amorphous In-Ga-Zn oxide (In:Ga:Zn = 1:2:1), O atom (bonded to 3 Ga; 3.76 Å from the defect) at interstitial H (charge +1; as a hydroxyl; nearest metals Ga at 2.4 Å, Ga at 2.4 Å, Zn at 2.6 Å, Zn at 2.7 Å and In at 2.8 Å) / DFT (r2SCAN) (remark: such values missed their lab check; a learned potential made the glass) / ¹⁷O quadrupole coupling constant (C_Q) 6.30 MHz / quadrupole asymmetry parameter η 0.26
amorphous InGaZnO_x (In/Ga/Zn molar ratio 2/3/1), O atom (bonded to 3 Ga; 2.68 Å from the defect) at an O vacancy with one H 2.9 Å away (charge -1; as H on metal; the missing O was bonded to 2 In and 2 Ga; the metals nearest to the vacant site are Zn at 0.9 Å, In at 2.2 Å, In at 2.4 Å, Ga at 2.6 Å and Zn at 3.4 Å) / DFT (r2SCAN) (remark: such values missed their lab check; a learned potential made the glass; metals trap two of the electrons, and in HSE06 such forms are almost never as stable as charge +1; the sign means little, as η is near 1) / ¹⁷O quadrupole coupling constant (C_Q) 4.38 MHz / quadrupole asymmetry parameter η 0.94
amorphous InGaZnO4, O atom (bonded to 2 Ga and 1 Zn; to 3 Ga and 1 Zn without the defect; 2.66 Å from the defect) at an O vacancy holding one H (charge -1; as H on metal; the missing O was bonded to 1 In, 2 Ga and 1 Zn; nearest metals Zn at 1.9 Å, Ga at 1.9 Å, In at 2.5 Å, Ga at 2.9 Å and Ga at 3.1 Å) / LAK on r²SCAN geometries (remark: such values missed their lab check; a learned potential made the glass; it may ionize in a larger cell; metals trap two of the electrons, and in HSE06 such forms are almost never as stable as charge +1; includes a lasting rearrangement of the glass) / ¹⁷O quadrupole coupling constant (C_Q) 3.85 MHz
a-GaZnO (Ga:Zn = 1:5), O atom (bonded to 4 Zn; 3.64 Å from the defect) at interstitial H (charge +1; as a hydroxyl; nearest metals Zn at 2.3 Å, Zn at 2.5 Å, Zn at 2.5 Å, Zn at 2.6 Å and Zn at 2.7 Å) / HSE06 on r²SCAN geometries (remark: such values missed their lab check; a learned potential made the glass) / ¹⁷O quadrupole coupling constant (C_Q) -1.62 MHz
amorphous In-Ga-Zn oxide (In:Ga:Zn = 10:1:1), O atom (bonded to 3 In and 1 Zn; 3.51 Å from the defect) at an O vacancy with one H 3.1 Å away (charge -1; as H on metal; the missing O was bonded to 4 In; the metals nearest to the vacant site are In at 1.7 Å, In at 1.9 Å, In at 2.2 Å, In at 3.1 Å and In at 3.7 Å) / HSE06 on r²SCAN geometries (remark: such values missed their lab check; a learned potential made the glass; it may ionize in a larger cell; metals trap two of the electrons, and in HSE06 such forms are almost never as stable as charge +1) / ¹⁷O quadrupole coupling constant (C_Q) 3.44 MHz
a-GaZnO (Ga:Zn = 5:1), O atom (bonded to 2 Ga and 1 Zn at 1.83 to 2.05 Å) (the lower in coupling of 2 such), defect-free quenched configuration #4 / r²SCAN with semicore states (remark: such values missed their lab check; a learned potential made the glass) / ¹⁷O quadrupole coupling constant (C_Q) 4.85 MHz
amorphous InGaZnO_x (In/Ga/Zn molar ratio 1/3/6), O atom (bonded to 1 Ga and 3 Zn; 3.96 Å from the defect) at an O vacancy holding one H (charge +1; as H on metal; the missing O was bonded to 1 Ga and 3 Zn; nearest metals Ga at 1.7 Å, Zn at 2.0 Å, Zn at 2.1 Å, Zn at 2.6 Å and Zn at 3.4 Å) / LAK on r²SCAN geometries (remark: such values missed their lab check; a learned potential made the glass; the sign means little, as η is near 1) / ¹⁷O quadrupole coupling constant (C_Q) -2.63 MHz
a-InZnO (In:Zn = 1:3), O atom (bonded to 3 In and 1 Zn; 3.05 Å from the defect) at an O vacancy (charge +2; the missing O was bonded to 4 Zn; nearest metals Zn at 1.5 Å, Zn at 1.9 Å, Zn at 2.8 Å, Zn at 2.9 Å and Zn at 3.0 Å) / LAK on r²SCAN geometries (remark: such values missed their lab check; a learned potential made the glass; includes a lasting rearrangement of the glass) / ¹⁷O quadrupole coupling constant (C_Q) 3.02 MHz